r2SCAN gives yttrium molybdenum oxide (Y2MoO6) (P2/c) a bulk modulus of 157 GPa.